We ran TASK on r2SCAN+rVV10 geometries on γ-InSe (R3m) with P on 2% of the Se sites (3.4×10²⁰ cm⁻³) (bulk layered crystal, periodic array of neutral dopants, site beside 3 In (in its layer's lower half, along z), at the undoped r2SCAN+rVV10 lattice, site symmetry 3m, no spin-orbit coupling) (remark: the same calculation in HSE06 missed its lab check; another form is close in energy, and other methods may prefer it) and found that its calculated Δ(EC − EV) on doping for the host-like band edges is -0.063 eV.
We ran RPBE//r2SCAN+rVV10 on the reaction Mg* + F* + CH3COOH(g) → Mg(CH3COO)* + HF(g) at a top Mg atom (originally bonded to 5 F) on (110) MgF2 (1.58 nm² cell) (remark: not checked against measurements) and found that its reaction energy of ligand uptake is 0.07 eV.
We ran r2SCAN on a single additional Ta atom in dimolybdenum carbide in Pbcn, No. 60 (having taken the site of one Mo, which it pushed off) and found that its QTAIM atomic charge q(Ta) is 1.41 e, its Ta site moment, m(Ta) is 0 μB, its relaxation volume is 18.4 Å3 and its shortest Ta-C interatomic distance is 2.12 angstrom.
We ran PBEsol on HSE06 geometries on the nitrogen-arsenic pair (N_O–As_Ge) in rutile germanium dioxide (charge +1, spin 1/2, about Cs symmetry, nucleus: O with 1 As at 1.86 Å and 2 Ge at 1.93 Å, 2.63 Å from the atom with the most spin, mean of 2 alike) and found that its ¹⁷O isotropic hyperfine coupling constant is -4.62 MHz, its anisotropic ¹⁷O hyperfine coupling constant b (A∥ = a + 2b) is -6.06 MHz, its CQ(¹⁷O) is 7.96 MHz and its ∫(ρ↑ − ρ↓) dV over the atom's Voronoi cell is 0.034 electrons.
We ran r2SCAN ΔSCF on r2SCAN+rVV10 geometries on a C atom (bonded to O and 2 C) of intact adsorbed acetylacetone (enol) on bare GaN(10-10) (coverage 1.01 per nm²) (remark: its lab check passed, but had no case like this; at best metastable, as a reacted form is lower; less sure, as electrons probably drifted into a level that the hole pulls down) and found that its EB(C 1s) (adsorbate-free surface E_vac = 0, calibrated to one experimental line) is 291.87 eV.
When Cr on Al's site in wurtzite AlN in P63mc (charge 0, spin 3/2, about Cs symmetry, nucleus: Cr with 4 N at 1.95 to 1.98 Å, part of the defect and with the most spin) is calculated with r2SCAN on HSE06 geometries (remark: transition-metal guests' couplings missed their lab check; the orbital term is left out, and may be large; in a test radical the isotropic part was over 25% off the all-electron value), the Fermi contact hyperfine coupling of ⁵³Cr is 17.7 MHz and the ⁵³Cr dipolar hyperfine coupling A_dip (A∥ = A_iso + 2A_dip) is 3.80 MHz.
We ran harmonic transition-state theory on optB88-vdW//rev-vdW-DF2 on the loss of one H atom from adsorbed (CH3)2NNH2 to the Rh(111) surface, leaving CH3N(CH2)NH2* and H*, at a PF3 precoverage of 3.0 per nm² (1.01 nm² cell) (remark: the same calculation in rev-vdW-DF2 missed its lab check on clean surfaces' barriers; the barrier may be too high, as the path starts above the reactants' lowest state; the layer rearranges into a higher form than its reference, and a lower one may exist; may be too fast, as any rise to the separated fragments isn't counted) and found that its log10(k1/s⁻¹), forward step, T = 200 °C is 1.6, its log10(k1/s⁻¹), forward step, T = 300 °C is 3.7 and its log10(k1/s⁻¹), forward step, T = 400 °C is 5.2.
When InP (F-43m) with Sb on 3.12% of the P sites (6.1×10²⁰ cm⁻³) (periodic array of neutral dopants, at the undoped r2SCAN+rVV10 lattice, no spin-orbit coupling) is calculated with r2SCAN (remark: not checked against measurements), the calculated intrinsic band gap of the host material is 1.076 eV and the calculated occupied–unoccupied gap of the doped cell on the sampled k-grid is 1.042 eV.
We ran r2SCAN on r2SCAN+rVV10 geometries on a Cl atom (bonded to 3 F, and to O of the surface) of intact adsorbed ClF3 on bare monoclinic-phase ZrO2 (-111) substrate (coverage 0.75 per nm²) (remark: at best metastable, as a reacted form is lower; less sure, as electrons probably drifted into a level that the hole pulls down) and found that its Bader charge on core-ionised Cl, counting the hole's positive charge is 1.03 e and its increase in the adsorbate's Bader electron population with the core hole (an overestimate of the charge transfer) is 0.75.
We ran RPBE on C at the coincidence interface of Ir(111) with N-terminated TiN(111) (one solute atom per 1.02 nm², matched at 16:13 surface cells, rotated by 13.9°, TiN strained by 0.8% and 0.8%) (remark: the same calculation in r2SCAN missed its lab check; an idealized interface, with no sites tried inside the TiN) and found that its Rice-Wang embrittlement energy per solute atom, signed negative for embrittlers and positive for cohesion enhancers, solute ending up on the Ir fracture surface is -0.34 eV.
When an O atom (bonded to C; one of 2 alike) of intact adsorbed CoCp(CO)2 on Ir(111) with one fcc-bound O atom per four top-layer Ir atoms (2×2 periodicity) (coverage 0.98 per nm²) is calculated with PBEsol ΔSCF on r2SCAN+rVV10 geometries (remark: its lab check passed, but had no case like this; at best metastable, as a reacted form is lower; a bond of the surface opens), the EB(O 1s) (EF = 0, calibrated to one experimental line) is 531.22 eV.
When rock salt AlN with Sr on 12.5% of the cation sites and Ti on 12.5% of the cation sites (stress-free, one quasi-random Al36Sr6Ti6N48 cell) is calculated with r2SCAN+rVV10, the average effective coordination number of N is 4.3 and the average bond length of N is 2.004 angstrom.
When an O atom (bonded to 2 In and 1 Ga; 3.69 Å from the defect) at an O vacancy with one H 2.1 Å away (charge -1; as H on metal; the missing O was bonded to 2 Ga and 1 Zn; the metals nearest to the vacant site are Ga at 1.4 Å, Ga at 1.4 Å, Zn at 1.9 Å, Ga at 3.8 Å and In at 3.8 Å) in low-density a-InGaZnO4 model with ρ = 5.24 g·cm⁻³ is calculated with LAK on r2SCAN geometries (remark: such values missed their lab check; a learned potential made the glass; metals trap two of the electrons, and in HSE06 such forms are almost never as stable as charge +1), the C_Q(¹⁷O) is 4.78 MHz.
We ran rev-vdW-DF2 on atomic H adsorbed on Al/Rh-terminated RhAl(110) precovered with 15.8 Rh per nm² (1.01 nm² cell) (remark: this method missed its lab check on clean surfaces) and found that its ΔE_form, H2(g) reference is -0.64 eV and its adsorption energy difference from the bare surface (positive if weaker) is -0.15 eV.
We ran ωB97M-V/C-PCM//B3LYP-D4 on Si–N bond rupture upon H3PO4 attack on the silicon nitride model compound Si(NHSiH3)2(NH2)-NH2 in aqueous media (3 further explicit waters, etchant at 1 mol/L, associative path) (remark: this method missed its lab check; rough, as its top isn't a saddle; ωB97M-V's Si-N barriers are far below those from measured etch rates) and found that its maximum Gibbs energy rise from the reactants or any minimum to a later transition state at 25 °C is 15.4 kJ mol⁻¹ and its log10 of the Eyring rate constant per bond (s⁻¹) at 25 °C and 1 M etchant is 10.1.
We ran PBEsol on HSE06 geometries on F on O's site next to Ti on Hf's site in HfO2 in Pca21 (charge -1, spin 1, on the O site with 3 Hf at a mean 2.10 Å, about C1 symmetry, nucleus: Hf with 7 O at 2.06 to 2.22 Å, 3.37 Å from the atom with the most spin) (remark: hardly checked against measurements for such a metal; the electron may be partly the host's own; the isotropic part lacks core polarization) and found that its A_iso(¹⁷⁷Hf) is 6.43 MHz and its axial part (A∥ − A_iso)/2 of the ¹⁷⁷Hf hyperfine tensor is -0.29 MHz.
We ran RPBE//rev-vdW-DF2 on the reaction Al(CH3)2Cl* → Al(CH3)2* + Cl* on Al/Ni-terminated NiAl(110) precovered with 2.4 dmap per nm² (1.64 nm² cell, dmap: 1-dimethylamino-2-propoxide) (remark: the layer has a lower arrangement that the search missed; the clean surface's cell may differ in width) and found that its TS energy shift, covered minus clean surface, gas-referenced is 0.26 eV.
We ran r2SCAN+rVV10 on a gain peak (mostly the Ge-H stretch of GeH bonded to three Ge) in the infrared difference spectrum (after less before, reacting groups only, field normal to the surface, 20 cm-1 line width) of the step AsH3(g) → AsH2* + H* (at the two atoms of one dimer (bare Ge and bare Ge)) on clean Si(001)-2×1, with its top two layers of Ge (2.4 nm² cell) (remark: not checked against measurements; the product may have lower forms) and found that its increase in infrared intensity per cell (equivalent single line of the same height) is 18 km/mol.
When an O atom (bonded to 2 Si at 1.61 to 1.67 Å with an angle of 126°; 2.4 Å from the defect's centre; 3.4 Å into the amorphous SiO2 from the electrode's outer plane) at an O vacancy (1.7 Å into the amorphous SiO2 from the electrode's outer plane) in a stack of W(110)/a-SiO2/W(110) (+1.8 O/nm²) is calculated with LAK ΔSCF on r2SCAN geometries (remark: atoms' shifts narrowly missed their lab check; one small model of the interface; the stack has a lower, rebuilt form), the ΔBE (O 1s, same atom, with defect minus without) is -0.82 eV.
When interstitial germanium near the interface of a HfO2/SiO2 stack on Si0.75Ge0.25(001) strained to the Si lattice (1.4 Å into the amorphous SiO2 from interface 4, the lower (001) face of Si0.75Ge0.25 against SiO2, bonded to 3 O at charge +2, bonded to 1 H + 1 O + 2 Si at charge 0) is calculated with HISS (remark: one site in one model; a metastable level in HSE06; its depth differs with its charge; the same calculation in HSE06 missed its lab check), the +2/+1 CTL relative to the Si0.75Ge0.25 VBM is 0.32 eV.
When an extra Ir atom in borophosphosilicate glass with three B and two P to 14 Si (charge +2, Fermi level at mid-gap, mean over cells' lowest sites) is calculated with r2SCAN (remark: not checked against measurements; the glass is a bond-switching model), the dissolution energy relative to bulk Ir is 7.04 eV and the dissolution energy with respect to a free Ir atom is -0.07 eV.
We ran HSE06 on H_i near the o-Hf0.5Zr0.5O2(100)/a-Al2O3 interface (6.4 Å into the orthorhombic Hf0.5Zr0.5O2 from interface 1, bonded to 1 O at charge +1, bonded to 1 Hf + 2 Zr at charge -1) (remark: one site in one model; this method missed its lab check; includes rebonding) and found that its mass-weighted distortion ΔQ (+1/-1) is 6.4 amu^½ Å.
We ran rev-vdW-DF2 on solid Mn(C5H5)(C3H4)(CO)2 (C3H4 has SMILES C=C=C) (molecular crystal, space group P21/c, 8 formula units per primitive cell) (remark: this method missed its lab check on differences between like compounds; this functional's sublimation energies depend on the pseudopotentials) and found that its ΔE_sub (static, no vibrations) is 90.6 kJ mol⁻¹, its approximate solid-to-gas enthalpy change at 298 K (static energy change − 2RT) is 85.6 kJ mol⁻¹, its cohesive energy of the crystal relative to unrelaxed molecules is 92.1 kJ mol⁻¹ and its single-molecule energy change on optimisation in vacuo from the solid-state geometry is -1.5 kJ mol⁻¹.
When the band of the antisymmetric deformation of CH3 bonded to Si (6 modes per cell) at the reacting site before the step O-SiMe3* + Al2Me6 → O-Al2Me5* + SiMe4 (earlier: SiMe3(NMe2) binds at O-H and loses NMe2 as HNMe2) on hydroxylated α-Al2O3(0001), with 15.3 bridging OH per nm² (1.4 nm² cell) is calculated with PBEsol (remark: not checked against measurements; rough, from few k-points), the infrared band strength per cell, summed over the two in-plane axes is 3.9 km/mol.